LDA predicts that In₆SbP₃As₂ in #156 (remark: doubtful: the cell and its end members may not have kept one structure) has an energy of mixing from In3P2As and In3Sb2As in the P3m1 structure of 17.45 meV/atom.